DFT results

compound, case, method, remark, electron affinity [eV]
Sc2 Se1 Te2, freestanding sheet, HSE06, doubtful, 4.41
GeTe, sheet, HSE06@PBE, -, 3.23
In1 Sb1 Se1 Te2, freestanding sheet, PBE, doubtful, 4.36
ordered Ge0.5Sn0.5Se2, freestanding sheet, PBE, -, 5.54
Re1 S4 V1, freestanding sheet, PBEsol, -, 4.56
Bi1 Sb1 Te3, "freestanding sheet, +1.6% biaxial strain in its plane", PBE0@PBE, doubtful, 4.10
Bi3 Sb1 Te6, "freestanding sheet, +1% uniaxial strain along a shortest lattice vector", r2SCAN, doubtful, 4.45
ZrAsBr, sheet, PBEsol, doubtful, 4.43
GeSe2, sheet, PBEsol, -, 4.27
ordered W0.5Mo0.5S2, freestanding sheet, PBEsol, -, 4.01
ordered Hf0.5Zr0.5Se2, freestanding sheet, r2SCAN, -, 5.08
gallium monotelluride, freestanding sheet, LDA, -, 3.98
WMoTe4, "sheet, +2.4% biaxial strain in its plane", PBE, -, 4.09
BiSbI6, sheet, HSE06, -, 3.73
Cd1 Ge1 O4 Sn2, freestanding sheet, HSE06@PBE, doubtful, 2.93
Hf2 S2 Se4 Zr1, "freestanding sheet, -2% biaxial strain in its plane", PBE, -, 5.14